Computed values

Within SevenNet-0 (machine-learned potential), CdHgSe2 (P-4m2) (at 3 GPa) is found to have a V/N of 28.7 Å^3/atom.
Within PBEsol, trigonal ordered Cd0.25Zn0.75S0.875Se0.125 (P3m1, no. 156) ((0001) biaxial strain, ε = +1.6%) is found to have a strain energy of 3.605 meV atom⁻¹.
Within MACE-MPA-0 (machine-learned potential), rhombohedral ordered Sn0.1Si0.9 (R3m, no. 160) (remark: without LO-TO splitting) is found to have a highest phonon wavenumber at q = 0 (without LO–TO splitting) of 422 cm-1.
Within PBEsol, trigonal Au7Ag3Sn2Bi3 (P3m1, no. 156) (P = 6 GPa) is found to have a density of electronic states g(E) within roughly 0.4 eV on either side of the Fermi level of 0.341 states/eV per atom.
Within r²SCAN, cubic NaLaSn2O6 (Fm-3m, no. 225) (remark: doubtful) is found to have a hole conductivity effective mass (directional harmonic mean) of 1.195 mₑ.
Within PBEsol, orthorhombic Ni2AuAg (Pmm2, no. 25) is found to have a lattice constant a of 2.716 Å, a cell length b of 4.320 Å, a lattice constant c of 4.706 Å, a mass density of 12.70 g/cm³, an average nearest-neighbor distance of 2.661 Å and a shortest center-to-vertex distance in the Ag coordination polyhedron of 2.680 Å.
rhombohedral InScO3 (R3c, no. 161) (P = 15 GPa) was studied in PBEsol (remark: doubtful), where its hole conductivity effective mass (directional harmonic mean) equals 1.902 mₑ.
orthorhombic TiO2 (Pbcn, no. 60) (constrained to the SnO2 lattice) was studied in r2SCANh, where its calculated minimum direct band gap equals 3.395 eV. As measured, unstrained TiO2 (anatase, I41/amd) has a smallest direct gap of 3.5 eV.
Within RPBE, rhombohedral ordered NiGe0.25Si0.75 (R3, no. 146) is found to have a density of electronic states g(E) within roughly 0.2 eV on either side of the Fermi level of 0.371 states/eV per atom.
Within B3PW91, monoclinic SnSSe (P2_1/m, no. 11) ((100) biaxial strain, ε = -1.6%) is found to have a calculated minimum direct band gap of 1.925 eV.
Within PBEsol, monoclinic ordered Al1.5Ga0.5O3 (Cm, no. 8) (-4.5% (010) biaxial strain, out-of-plane dimension fixed) is found to have a lowest optical-branch frequency at the BZ center (negative for an imaginary mode) of 158.8 cm-1.
Within r²SCAN, a two-dimensional structure of NaBiCl4 is found to have a hole conductivity effective mass (directional harmonic mean) of 2.309 mₑ.